amorphous InGaZnO_x (In/Ga/Zn molar ratio 2/3/1), O atom (of a hydroxyl; neighbours Ga at 1.88 Å (which has 4 O), In at 2.15 Å (6 O); H at 0.988 Å; 0.99 Å from the defect) at interstitial H (charge +1; as a hydroxyl; nearest metals Ga at 2.4 Å, In at 2.5 Å, Ga at 2.5 Å, Ga at 2.8 Å and Ga at 3.0 Å) | r2SCAN with half a core hole (remark: such values missed their lab check; a learned potential made the glass; includes a lasting rearrangement of the glass) | change in oxygen K-edge X-ray absorption onset energy from that of the same atom without the defect: 1.88 eV | ΔE_centroid (O K-edge XAS, relative to the same atom without the defect): 1.23 eV